Simulation summary

LaNdRb₂S₄ (P2/m); r²SCAN+rVV10; m*_DOS (electrons): 0.99 m₀; effective density of states for electrons at room temperature: 2.5e+19 per cm³; splitting between the lowest and second-lowest conduction bands: 0.04 eV; hole mass: 1.2 m₀; hole DOS mass mdh: 2.1 m₀; valence band effective density of states Nv at room temperature: 7.5e+19 per cm³
C5H8N4OS (P21/c); r²SCAN+rVV10; m*_DOS (electrons): 7.0 m₀; effective density of states for electrons at room temperature: 4.6e+20 per cm³; splitting between the lowest and second-lowest conduction bands: 0.00 eV; hole mass: 9.4 m₀; hole DOS mass mdh: 7.9 m₀; valence band effective density of states Nv at room temperature: 5.6e+20 per cm³
BeBr₄Rb₂ (P2₁/m); r²SCAN+rVV10; m*_DOS (electrons): 0.36 m₀; effective density of states for electrons at room temperature: 5.4e+18 per cm³; splitting between the lowest and second-lowest conduction bands: 1.31 eV; hole mass: 1.4 m₀; hole DOS mass mdh: 6.9 m₀; valence band effective density of states Nv at room temperature: 4.6e+20 per cm³
Cl₂H₂Zn (P4₂/mmc); r²SCAN+rVV10; m*_DOS (electrons): 0.88 m₀; effective density of states for electrons at room temperature: 2.1e+19 per cm³; splitting between the lowest and second-lowest conduction bands: 0.00 eV; hole mass: 2.9 m₀; hole DOS mass mdh: 14 m₀; valence band effective density of states Nv at room temperature: 1.3e+21 per cm³